First-principles data

Q: What does r²SCAN ΔSCF on r²SCAN+rVV10 geometries give for a surface Mo atom (bonded to O and 10 Mo, and to S of the adsorbate; 1.0 Å below the adsorbate-free surface's top heavy atom) beside intact adsorbed BuSH on Mo(110) with half a monolayer of O adsorbed at three-fold hollows in a (2×1) pattern (coverage 0.89 × 10¹⁴ cm⁻²) (remark: its lab check passed, but had no case like this; at best metastable, as a reacted form is lower)?
A: The Mo 3d5/2 core-level binding energy (CLBE, Fermi-level reference, aligned to one measured peak) is 228.08 eV, the Mo 3d5/2 CLS relative to the substrate component is 0.19 eV, the Mo 3d5/2 core-level shift excluding final-state screening, relative to the same line of the substrate is 0.34 eV and the relaxation contribution to the Mo 3d5/2 chemical shift with respect to the substrate peak is -0.15 eV.